{"formula": "5-layer stack of BN in Ab Bc Cb Bc Ca stacking", "case": "sites labeled bottom to top, uppercase for anions and lowercase for cations", "xc": "HSE06 on r2SCAN+rVV10 geometries", "remark": "not checked against measurements", "mean on-site electrostatic potential of layer 2 with respect to that of layer 1 (layers labeled from the bottom) [mV]": 132.4, "mean on-site electrostatic potential of layer 3 with respect to that of layer 2 (layers labeled from the bottom) [mV]": 4.1, "mean on-site electrostatic potential of layer 4 with respect to that of layer 3 (layers labeled from the bottom) [mV]": 0.3, "mean on-site electrostatic potential of layer 5 with respect to that of layer 4 (layers labeled from the bottom) [mV]": 89.4}